First-principles data

rhombohedral TlCu₂AsBr₆ [#148] / r²SCAN+rVV10 / energy of formation -0.4 eV/atom
rhombohedral InTi₄Te₈ [#160] / r²SCAN+rVV10 / energy of formation -0.8 eV/atom
orthorhombic Pd₃CuZn [#63] / DFT (r2SCAN) / energy of formation -0.3 eV/atom
orthorhombic Ag₂CuI₃ [#36] / r²SCAN+rVV10 / energy of formation -0.2 eV/atom
orthorhombic YAgGa₂ [#63] / DFT (r2SCAN) / energy of formation -0.5 eV/atom
Ca2Os2Ge2C [C2/m] / DFT (r2SCAN) / energy of formation -0.5 eV/atom
TlCrMo2O8 [Pnma] / r²SCAN+U / energy of formation -1.9 eV/atom
tetragonal ordered Sc₂Mg₀.₅Zn₀.₅ [#123] / DFT (r2SCAN) / energy of formation -0.1 eV/atom
orthorhombic TiW [#57] / DFT (r2SCAN) / energy of formation 0.0 eV/atom
hexagonal Y₃Sc₂Sb₃ [#193] / r²SCAN+rVV10 / energy of formation -1.1 eV/atom
hexagonal Sr₂Pd₁₂Si₇ [#174] / DFT (r2SCAN) / energy of formation -0.7 eV/atom
orthorhombic TiRuSb [#62] / DFT (r2SCAN) / energy of formation -0.4 eV/atom